Compound, Symmetry, Case, Functional, Remark, Result
La2S3Se, No. 44, -, evGW@r²SCAN, -, calculated band gap 3.42 eV
AgAuCaIn (110), No. 216, 7.3 Å film, DFT-LDA, doubtful, density of states within about 0.2 eV of the Fermi level 0.350 states/eV per atom
GeSi2Ta3Zr3, No. 189, -, HISS, -, calculated band gap 0.00 eV
MnP-type nickel monosilicide (001), -, 13.8 Å film, PET-OMat-S (machine-learned potential), -, surface energy 1.81 J/m2